First-principles data

Within LDA, HfS₃ (P2₁/m) (+3% strain along [100], no Poisson relaxation) is found to have an effective mass of electrons of 0.57 m0.